DFT results

## Sr3SSe2 (space group P-3m1, #164), under 2 GPa pressure
HSE06 results
computed minimum vertical band gap: 3.677 eV

## GePtO4 (space group I41md)
LDA results
computed minimum vertical band gap: 0.897 eV

## ordered WS0.75Se1.25 (space group P3m1, #156)
rVV10 results
computed minimum vertical band gap: 0.579 eV

## Hf2N2S (space group Immm)
HSE06 results
computed minimum vertical band gap: 3.176 eV